Computed values

Within PBEsol, K4Pt2S2TeSe (space group #8) is found to have a mean distance from the K site to its first shell of neighbours of 3.471 Å.